{"formula": "monoclinic NaSr2GaP3", "sg": "C2/m", "xc": "r2SCAN + SOC", "valence-band spin-splitting energy [meV]": 0.00, "valence-band spin-splitting coefficient α [eV Å]": 0.00, "spin-orbit-induced spin splitting in the conduction band [meV]": 0.00, "spin-splitting coefficient α for conduction electrons [eV Å]": 0.00}
{"formula": "RbTl2TaF8", "sg": "P2/m", "xc": "r2SCAN + SOC", "valence-band spin-splitting energy [meV]": 0.00, "valence-band spin-splitting coefficient α [eV Å]": 0.00, "spin-orbit-induced spin splitting in the conduction band [meV]": 0.00, "spin-splitting coefficient α for conduction electrons [eV Å]": 0.00}
{"formula": "chalcopyrite AgInS2", "sg": "I-42d", "xc": "r2SCAN + SOC", "valence-band spin-splitting energy [meV]": 2, "valence-band spin-splitting coefficient α [eV Å]": 0.08, "spin-orbit-induced spin splitting in the conduction band [meV]": 0.00, "spin-splitting coefficient α for conduction electrons [eV Å]": 0.06}
{"formula": "triclinic C10H15N3OS", "sg": "P-1", "xc": "r2SCAN + SOC", "valence-band spin-splitting energy [meV]": 0.00, "valence-band spin-splitting coefficient α [eV Å]": 0.00, "spin-orbit-induced spin splitting in the conduction band [meV]": 0.00, "spin-splitting coefficient α for conduction electrons [eV Å]": 0.00}
{"formula": "hexagonal KSc(SeO3)2", "sg": "P6_3mc", "xc": "r2SCAN + SOC", "valence-band spin-splitting energy [meV]": 0.00, "spin-orbit-induced spin splitting in the conduction band [meV]": 0.00}
{"formula": "monoclinic Cs2U2O7", "sg": "C2/m", "xc": "r2SCAN + SOC", "valence-band spin-splitting energy [meV]": 0.00, "valence-band spin-splitting coefficient α [eV Å]": 0.00, "spin-orbit-induced spin splitting in the conduction band [meV]": 0.00, "spin-splitting coefficient α for conduction electrons [eV Å]": 0.00}
{"formula": "triclinic GeClF", "sg": "P1", "xc": "r2SCAN + SOC", "valence-band spin-splitting energy [meV]": 12, "spin-orbit-induced spin splitting in the conduction band [meV]": 72}
{"formula": "Sr2CeO4", "sg": "Pbam", "xc": "r2SCAN + SOC", "valence-band spin-splitting energy [meV]": 0.00, "valence-band spin-splitting coefficient α [eV Å]": 0.00, "spin-orbit-induced spin splitting in the conduction band [meV]": 0.00, "spin-splitting coefficient α for conduction electrons [eV Å]": 0.00}
{"formula": "triclinic C6H8Na2O11S2", "sg": "P-1", "xc": "r2SCAN + SOC", "valence-band spin-splitting energy [meV]": 0.00, "valence-band spin-splitting coefficient α [eV Å]": 0.00, "spin-orbit-induced spin splitting in the conduction band [meV]": 0.00, "spin-splitting coefficient α for conduction electrons [eV Å]": 0.00}
{"formula": "Ac3PaP2N8", "sg": "P-3m1", "xc": "r2SCAN + SOC", "valence-band spin-splitting energy [meV]": 0.00, "valence-band spin-splitting coefficient α [eV Å]": 0.00, "spin-orbit-induced spin splitting in the conduction band [meV]": 0.00, "spin-splitting coefficient α for conduction electrons [eV Å]": 0.00}
{"formula": "monoclinic C14H8Cl2N4", "sg": "P2_1/c", "xc": "r2SCAN + SOC", "valence-band spin-splitting energy [meV]": 0.00, "valence-band spin-splitting coefficient α [eV Å]": 0.00, "spin-orbit-induced spin splitting in the conduction band [meV]": 0.00, "spin-splitting coefficient α for conduction electrons [eV Å]": 0.00}
{"formula": "orthorhombic FeSeS", "sg": "Pmn2_1", "xc": "r2SCAN + SOC", "valence-band spin-splitting energy [meV]": 1, "spin-orbit-induced spin splitting in the conduction band [meV]": 21, "spin-splitting coefficient α for conduction electrons [eV Å]": 0.18}